CC(O)CHC(CF)O* → CC(O)CHC(C)O* + F* on Al/Cu-terminated η2-CuAl(001) (axes b < c < a) by r²SCAN+rVV10//rev-vdW-DF2 (remark: the same calculation in rev-vdW-DF2 missed its lab check; the surface itself rearranges) => activation energy (E$_a$) relative to the adsorbed reactant state 0.29 eV
pristine Mo(110), band of the symmetric Mo-F stretch of F bonded to three Mo (one mode per cell) at the reacting site before the step F* + BF2* → BF3 (earlier: BF3 dissociates at its bond to F), cell area 1.1 nm² by PBEsol => bond length averaged over the stretching bonds 2.166 Å
HfSiO$_4$ (hafnium silicate) (No. 141), nitrogen-phosphorus pair (NO–PSi), charge -1, spin 1/2, about C1 symmetry, nucleus: O with 1 Si at 1.61 Å and 2 Hf at 2.17 to 2.18 Å, 2.17 Å from the atom with the most spin by r²SCAN on HSE06 geometries (remark: this charge is never the stable one; the sign means little, as η is near 1) => C$_Q$(¹⁷O) 2.50 MHz
cobalt interstitial in hydrogenated SiCN glass, 21 at.% hydrogen, Fermi level in the centre of the gap by DD-PBE0 on r²SCAN geometries (remark: not checked against measurements; the glass is a bond-switching model; the guest binds to a flaw of the glass in some cells) => ground-state charge state 1 e
3C-SiC (F-43m), Co on Si's site, charge +1 by r²SCAN + T-matrix (remark: not checked against measurements; the defect's scattering is probably a little low; a charged defect's resonance can depend on the cell's size) => frequency of the lowest phonon-scattering resonance, sharp or broad, determined from scattering phase shifts 7.0 THz
amorphous In-Ga oxide (In:Ga = 1:5), O atom (neighbours Ga at 1.81 Å (which has 4 O), Ga at 1.84 Å (4 O), Ga at 2.06 Å (6 O)), defect-free, quenched sample 3, 1 eV broadening, energy scale calibrated to ZnO's measured peak by r²SCAN with half a core hole (remark: not checked against measurements; a learned potential made the glass) => O K-edge absorption cross section at the 1st of 2 peaks 1.20 Mb, oxygen K-edge photoabsorption cross section at peak 2 of 2 1.01 Mb
gas-phase proton-transfer reaction RuCl2(CO)3 + HI → RuClI(CO)3 + HCl by transition-state theory with Eckart tunneling on PW6B95-D3(BJ)//ωB97X-D3(BJ) (remark: the same calculation in ωB97M-V missed its lab check on rates; in ωB97M-V at 300 °C it's limited by collisions, so only an upper bound; overstated, as the saddle lies below the reactants) => base-10 logarithm of the limiting high-pressure rate constant k$_∞$ in cm³ molecule⁻¹ s⁻¹ at 100 °C -9.6, base-10 logarithm of the limiting high-pressure rate constant k$_∞$ in cm³ molecule⁻¹ s⁻¹ at 200 °C -9.6, base-10 logarithm of the limiting high-pressure rate constant k$_∞$ in cm³ molecule⁻¹ s⁻¹ at 300 °C -9.5, base-10 logarithm of the limiting high-pressure rate constant k$_∞$ in cm³ molecule⁻¹ s⁻¹ at 400 °C -9.5
β-Si$_3$N$_4$(0001) with surface densities of 6.0 nm⁻² for NH$_2$ and 6.0 nm⁻² for NH, band of the N-H stretch of hydrogen-bonded NH bonded to two Si (the higher in wavenumber of 2 such; one mode per cell) at the reacting site after the step N-H* + SiHCl3 → N-SiHCl2* + HCl, cell area 1.5 nm² by r²SCAN+rVV10 (remark: the product may have lower forms) => bond length averaged over the stretching bonds 1.025 Å, Cartesian interatomic force constant along the bond 36.4 eV/Å², HB length (H...N) 2.14 Å
the gas-phase ligand exchange SiH2ClCH3 + AlH3 → SiH3Cl + AlH2(CH3) by CCSD(T)//ωB97X-D3(BJ) (remark: not checked against measurements) => 298 K reaction enthalpy 7.2 kJ mol⁻¹
clean m-ZrO$_2$($\bar{1}$11), etch step NF3(g) → 2 F (each on 1 Zr) + F (on 2 Zr) + N (on 1 O), which forms NO, with the surface's Zr-O and Zr-O parted, where the NO is held as a cation (NF3 breaking its N-F bond), 1.33 nm² surface cell by r²SCAN+rVV10 (remark: not checked against measurements) => ΔE$_{ads}$ before reaction (negative if bound) -0.48 eV, ΔE from the separated reactants to the product -5.43 eV
β-ZrF$_4$($\bar{1}$11) surface, reaction ZrI3* + F* → Zr vacancy + ZrFI3(g) at a top Zr atom (originally bonded to 6 F), 1.80 nm² surface cell by rev-vdW-DF2//r²SCAN+rVV10 (remark: not checked against measurements) => energy cost of releasing the etch product from the surface into the gas phase 1.17 eV
otherwise H-terminated Ge(001)-(2×1), reaction GeH3C4H9(g) → GeH2C4H9* + H* (dissociative adsorption) at the two atoms of one dimer (bare Ge and bare Ge), 2.56 nm² surface cell by r²SCAN+rVV10 => ZPE(TS) − ZPE(adsorbed state) -0.04 eV, ZPE correction to the transition state energy, referenced to the separated reactants -0.05 eV, ZPE correction to the adsorption energy of the unreacted adsorbed state -0.01 eV, zero-point correction to ΔE$_{rxn}$, from the separated reactants to the product 0.01 eV
cubic gallium arsenide, boron-magnesium pair (BGa–MgGa), charge -1, Cs symmetry, local vibrational mode: the 5th highest of 6 by r2SCAN => harmonic wavenumber ν̃ 328 cm⁻¹, harmonic vibrational wavenumber after ²⁴Mg → ²⁶Mg substitution of the defect Mg atom 319 cm⁻¹
gaseous BMe3(PMe3), name: trimethyl(trimethylphosphine)boron by binary-encounter-Bethe (BEB) theory on G0W0 levels//ωB97X-D3(BJ) (remark: not checked against measurements) => electron energy at the ionization cross section maximum 68 eV
cubic yttrium oxide (No. 206), germanium-germanium pair (GeY–GeY), charge +1, spin 1/2, on the Y site with 6 O at a mean 2.28 Å and the Y site with 6 O at a mean 2.28 Å, about C1 symmetry, nucleus: O with 3 Y at 2.17 to 2.23 Å, 2.6 Å from the atom with the most spin by HSE06 (remark: this charge is never the stable one) => p contribution to the site's PAW-sphere spin magnetisation 0.052 electrons
ZrSiO4 (I41/amd), Y on Zr's site next to a vacancy of O, charge +1 by r2SCAN => Bader atomic charge at a single O site (distance to defect centre: 2.1 Å) -1.51 e, avg. Bader charge (3 O sites, 2.4 Å from defect center) -1.51 e, Bader atomic charge at a single O site (distance to defect centre: 2.5 Å) -1.51 e, Bader atomic charge at a single Si site (distance to defect centre: 3.0 Å) 3.19 e, Bader atomic charge at a single Zr site (distance to defect centre: 3.0 Å) 2.74 e, avg. Bader charge (2 O sites, 3.2 Å from defect center) -1.50 e
rutile TiO$_2$ supercell (16 formula units) with 2 Al and 1 Mo substituting for Ti atoms, lowest-energy configuration found, relaxed to zero stress, space group Cm, parent rutile axes with a ≤ b by PBEsol on r²SCAN+rVV10 geometries (remark: this method missed its lab check) => optical dielectric constant ε$_{opt}$ (E ∥ a) 6.80, ε$_∞$ along b 6.80, high-frequency dielectric constant along c 8.04
freestanding (001)-oriented ZrO$_2$ thin film 6 cation layers thick, cut from the ferroelectric orthorhombic Pca2_1 phase, P ∥ c, 1×2 supercell of area 53 Å², 2 OH⁻/H⁺ adsorbate pairs on the +/− polar faces, 2 Nd on Zr sites plus 1 V_O, dopants in the first cation layer at the + face by r²SCAN on r²SCAN+rVV10 geometries (remark: not checked against measurements; includes a lasting rearrangement of the host; sensitive to the arrangement of H) => dopant-induced shift in the vacuum-level step ΔE$_{vac}$ (P+ surface minus P− surface) -0.29 eV
periclase (magnesium oxide), gallium-vacancy pair (GaMg–VMg), charge +2, spin 3/2, about C2v symmetry, nucleus: Ga with 6 O at 1.97 to 2.10 Å, part of the defect, 3.58 Å from the atom with the most spin by r²SCAN on HSE06 geometries => C$_Q$(⁶⁹Ga) -6.01 MHz, N↑ − N↓ in the atom's Voronoi cell -0.001 electrons
bond-breaking step MoO(OH)Cl$_2$* → MoOCl$_2$* + OH* on the Mo/Si-terminated (110) slab of tetragonal MoSi$_2$ by harmonic transition-state theory on r²SCAN+rVV10//rev-vdW-DF2 (remark: the same calculation in rev-vdW-DF2 missed its lab check on barriers) => log10(k$_1$/s⁻¹), forward step, T = 200 °C 4.8, log10(k$_1$/s⁻¹), forward step, T = 300 °C 6.1, log10(k$_1$/s⁻¹), forward step, T = 400 °C 7.0, log10(k$_{rev}$/s⁻¹) at 300 °C, per site at unit coverages 6.8
V$_2$N (divanadium nitride) (No. 162), vacancy-assisted palladium migration, replacing vanadium, with a vanadium-site vacancy as its partner by RPBE on r²SCAN geometries (remark: the same calculation in r2SCAN missed its lab check) => Q at fixed vacancy concentration 2.22 eV
NH$_2$ adsorbed on a Ru(10$\bar{1}$5) slab already carrying 1.2 chd per nm², 1.69 nm² cell, chd: 1,3-cyclohexadiene by r²SCAN+rVV10//rev-vdW-DF2 (remark: the same calculation in rev-vdW-DF2 missed its lab check on clean surfaces) => formation energy ΔE$_f$ with respect to gaseous NH$_3$ and H$_2$ -1.20 eV
gallium zinc oxide (amorphous, 2 Ga per 1 Zn), Ga atom (bonded to 4 O; 3.16 Å from the defect) at interstitial H (charge -1; as a hydroxyl; nearest metals Zn at 2.3 Å, Ga at 2.4 Å, Zn at 2.9 Å, Ga at 2.9 Å and Ga at 3.1 Å) by LAK on r²SCAN geometries (remark: such values missed their lab check; a learned potential made the glass; metals trap two of the electrons; includes a lasting rearrangement of the glass) => ⁷¹Ga C_Q -11.1 MHz
sinoite (disilicon dinitride oxide), oxygen antisite on the nitrogen site (ON), total spin moment of 0 μB in the -1 charge state and 1 μB in the -2 charge state, with a metastable structure in the -2 charge state by HISS (remark: one charge is never the lowest (negative U)) => generalised configuration coordinate offset ΔQ between the -1 and -2 charge states 3.65 amu^½ Å, maximum ionic displacement between the -1 and -2 charge states 0.41 Å